First-principles data

| compound | system | method | remark | result |
|---|---|---|---|---|
| Ru at the Σ7 (321)[-111] STGB of bcc Mo | 0.93 nm² per solute atom | PBEsol | only its sign in r2SCAN was checked against measurements | change in Griffith work of interfacial separation per solute atom (Rice-Wang, negative if embrittling), solute at the energetically preferred site on either fracture surface 0.13 eV |
| Ru at the Σ13 (510) symmetric tilt grain boundary about [001] in fcc Cu | 0.98 nm² per solute atom | r2SCAN | only its sign was checked against measurements | Rice-Wang ΔW_sep per solute, no solute migration to a better surface site after cleavage (< 0 embrittling) 0.83 eV; ΔW_sep (solute at its as-cleaved surface site) 0.14 J/m2 |
| O impurity at the Sigma 11 (113) symmetric tilt boundary about [1-10] in fcc Al | 0.93 nm² per solute atom | RPBE | only its sign in r2SCAN was checked against measurements | change in Griffith work of interfacial separation per solute atom (Rice-Wang, negative if embrittling), solute at the energetically preferred site on either fracture surface -0.47 eV |
| substitutional Cu on Al sites at the Al₃Sc(111)/O-terminated α-quartz SiO₂(0001) coincidence interface | area per solute 0.87 nm², supercell with 3:4 surface cells, rotation angle 30°, in-plane strains in SiO₂ of 1.7% and 1.7% | RPBE | the same calculation in r2SCAN missed its lab check; an idealized interface, with no sites tried inside the SiO2; the partner has distorted; a lower structure may exist; the conductor would break within itself first; the fracture surfaces are metastable; the bare oxygen-rich face may have a lower form | Rice-Wang change in work of separation per solute atom, solute on the Al₃Sc fracture surface (negative if embrittling) 0.80 eV |
| substitutional Cu on the Al site at the Σ5 (310)[001] symmetric tilt grain boundary in L1₂-ordered Al₃Sc | 1.06 nm² per solute atom | PBEsol | not checked against measurements | change in Griffith work of interfacial separation per solute atom (Rice-Wang, negative if embrittling), solute at the energetically preferred site on either fracture surface 0.38 eV |
| S on the Ti site at the (131) twin boundary in C54 TiSi₂ | one impurity atom per 0.73 nm², a being the shortest cell edge and c the longest | r2SCAN | not checked against measurements | Rice-Wang ΔW_sep per solute, no solute migration to a better surface site after cleavage (< 0 embrittling) -3.00 eV; ΔW_sep (solute at its as-cleaved surface site) -0.66 J/m2; surface segregation energy from a substitutional site in bulk TiSi₂, solute left at its as-cleaved site (negative if bound) -3.79 eV |
| Sn substituting for Mo at the (112)[1-10] symmetric tilt grain boundary in C11b MoSi2 | one solute atom per 0.82 nm² | r2SCAN | not checked against measurements | change in Griffith work of interfacial separation per solute atom (Rice-Wang, negative if embrittling), solute at the energetically preferred site on either fracture surface -3.45 eV; Δ(2γ_int), solute at its most stable site on either fracture surface -0.68 J/m2; segregation energy at the free surface for the solute in its preferred site on either fracture surface, zero at a substitutional site in bulk MoSi₂ (negative = segregates) -6.39 eV |
| Ni-substituting Mg at the [001] symmetric tilt Σ5 (310) grain boundary in CsCl-type NiAl | 0.78 nm² per solute atom | PBEsol | not checked against measurements | change in Griffith work of interfacial separation per solute atom (Rice-Wang, negative if embrittling), solute at the energetically preferred site on either fracture surface -1.76 eV |
| Al substituting for W at the (112)[1-10] symmetric tilt grain boundary in C11b WSi2 | one solute atom per 0.82 nm² | PBEsol | not checked against measurements | change in Griffith work of interfacial separation per solute atom (Rice-Wang, negative if embrittling), solute at the energetically preferred site on either fracture surface -1.70 eV |
| Mn substituting for Ru at the coincidence interface of RuAl(110) with N-terminated TiN(111) | area per solute 1.64 nm², supercell with 13:21 surface cells, rotation angle 11.3°, in-plane strains in TiN of 1.7% and -1.2% | r2SCAN | this method missed its lab check; an idealized interface, with no sites tried inside the TiN; the host has moments that may be an artifact | Rice-Wang change in work of separation per solute atom, solute on the RuAl fracture surface (negative if embrittling) 0.23 eV; areal change in work of separation caused by the solute (negative if embrittling), solute on the RuAl fracture surface 0.02 J/m2 |
| Al at the coincidence interface of Rh(111) with Al-terminated α-Al2O3(0001) | one solute atom per 0.75 nm², matched at 3:1 surface cells, rotated by 30°, Al2O3 strained by -2.2% and -2.2% | r2SCAN | this method missed its lab check; an idealized interface, with no sites tried inside the Al2O3; the cell's two interfaces act on each other across the thin layer; the host has moments that may be an artifact | Rice-Wang change in work of separation per solute atom, solute on the Rh fracture surface (negative if embrittling) 0.08 eV; W_sep(segregated) − W_sep(clean), solute on the Rh free surface 0.02 J/m2 |
| P_Ru at the Σ3 (111)[1-10] STGB in CsCl-type RuAl | 0.62 nm² per solute atom | r2SCAN | not checked against measurements; the fracture surfaces are metastable | change in Griffith work of interfacial separation per solute atom (Rice-Wang, negative if embrittling), solute at the energetically preferred site on either fracture surface -1.55 eV; Δ(2γ_int), solute at its most stable site on either fracture surface -0.40 J/m2; segregation energy at the free surface for the solute in its preferred site on either fracture surface, zero at a substitutional site in bulk RuAl (negative = segregates) -3.34 eV |
| Ta at the Σ5 (001) twist grain boundary in fcc Rh | one solute atom per 0.72 nm² | RPBE | only its sign in r2SCAN was checked against measurements | change in Griffith work of interfacial separation per solute atom (Rice-Wang, negative if embrittling), solute at the energetically preferred site on either fracture surface -0.21 eV |
| interstitial O at the coincidence interface of NiAl(110) with bcc Ta(110) | one solute atom per 0.70 nm², matched at 2:3 surface cells, rotated by 0°, Ta strained by 0.1% and 0.1% | PBEsol | the same calculation in r2SCAN missed its lab check; an idealized interface, with no sites tried inside the Ta; the conductor would break within itself first | Rice-Wang change in work of separation per solute atom, solute on the Ta fracture surface (negative if embrittling) -0.77 eV |
| Ir-substituting W at the [001] symmetric tilt Σ5 (310) grain boundary in CsCl-type IrAl | 0.85 nm² per solute atom | r2SCAN | not checked against measurements | change in Griffith work of interfacial separation per solute atom (Rice-Wang, negative if embrittling), solute at the energetically preferred site on either fracture surface 0.60 eV; Δ(2γ_int), solute at its most stable site on either fracture surface 0.11 J/m2; segregation energy at the free surface for the solute in its preferred site on either fracture surface, zero at a substitutional site in bulk IrAl (negative = segregates) 0.06 eV |
| substitutional S on the Al site at the Al₃Sc(111)/Ru(0001) coincidence interface | interfacial solute density of one atom per 0.87 nm², 3:13 surface cells in coincidence at 16.1°, ruthenium layer strained by 2.7% and 2.7% | PBEsol | the same calculation in r2SCAN missed its lab check; an idealized interface, with no sites tried inside the Ru; the two sides sheared, so it depends on the coverage; the conductor would break within itself first | Rice-Wang change in work of separation per solute atom, solute on the Al₃Sc fracture surface (negative if embrittling) -0.66 eV |
| interfacial Ni in the Ir(111)/Ti-TiN(111) coincidence interface (Ti-terminated TiN) | area per solute 1.02 nm², supercell with 16:13 surface cells, rotation angle 13.9°, in-plane strains in TiN of 0.8% and 0.8% | RPBE | the same calculation in r2SCAN missed its lab check; an idealized interface, with no sites tried inside the TiN; the conductor would break within itself first | Rice-Wang change in work of separation per solute atom, solute on the TiN fracture surface (negative if embrittling) 0.10 eV |
| interstitial H at the coincidence interface of tetragonal MoSi2(110) with two sheets of graphene | 1 solute per 0.71 nm², 4:13 surface-cell coincidence, twist 13.9°, graphene strain 2.1% and 1.8% | r2SCAN+rVV10 | the same calculation in r2SCAN missed its lab check; an idealized interface, with no sites tried inside the graphene | strengthening/embrittling energy per solute atom in the Rice-Wang model (solute on the cleaved graphene face, embrittling when negative) 1.35 eV; change in the work of separation per area (solute on the graphene fracture surface) 0.31 J/m² |
| hafnium at the (10-11)[1-210] symmetric tilt grain boundary in hcp ruthenium | 0.66 nm² per solute atom | PBEsol | only its sign in r2SCAN was checked against measurements | Rice-Wang ΔW_sep per solute, no solute migration to a better surface site after cleavage (< 0 embrittling) -0.44 eV |
| Co_Al at the Σ3 (111)[1-10] STGB in CsCl-type RhAl | 0.61 nm² per solute atom | r2SCAN | not checked against measurements; the fracture surfaces are metastable | Rice-Wang ΔW_sep per solute, no solute migration to a better surface site after cleavage (< 0 embrittling) 0.55 eV; ΔW_sep (solute at its as-cleaved surface site) 0.14 J/m2; surface segregation energy from a substitutional site in bulk RhAl, solute left at its as-cleaved site (negative if bound) 0.29 eV |
| S substitution for Si at the (110) TB in MnP-type NiSi | 0.68 nm² per solute atom | r2SCAN | not checked against measurements; the fracture surfaces are metastable | Rice-Wang ΔW_sep per solute, no solute migration to a better surface site after cleavage (< 0 embrittling) -1.12 eV; ΔW_sep (solute at its as-cleaved surface site) -0.26 J/m2; surface segregation energy from a substitutional site in bulk NiSi, solute left at its as-cleaved site (negative if bound) -1.42 eV |
| interstitial fluorine at the coincidence boundary between NiAl(110) and the Ta-terminated (0001) surface of WC-type TaN | area per solute 1.51 nm², supercell with 13:20 surface cells, rotation angle 16.1°, in-plane strains in TaN of 1.5% and -0.6% | PBEsol | the same calculation in r2SCAN missed its lab check; an idealized interface, with no sites tried inside the TaN; the conductor would break within itself first | Rice-Wang change in work of separation per solute atom, solute on the TaN fracture surface (negative if embrittling) -3.73 eV |
| interstitial hydrogen at the commensurate interface between Al₃Sc(111) and the titanium-terminated TiN(111) surface | area per solute 0.87 nm², supercell with 1:4 surface cells, rotation angle 0°, in-plane strains in TiN of -3.4% and -3.4% | RPBE | the same calculation in r2SCAN missed its lab check; an idealized interface, with no sites tried inside the TiN; the conductor would break within itself first | Rice-Wang change in work of separation per solute atom, solute on the Al₃Sc fracture surface (negative if embrittling) 0.15 eV |
| Ag at the Cu(111)/Ti(0001) coincidence interface | interfacial solute density of one atom per 0.66 nm², 4:3 surface cells in coincidence at 30°, titanium layer strained by -0.6% and -0.6% | RPBE | the same calculation in r2SCAN missed its lab check; an idealized interface, with no sites tried inside the Ti; the conductor would break within itself first | Rice-Wang change in work of separation per solute atom, solute on the Ti fracture surface (negative if embrittling) -0.75 eV |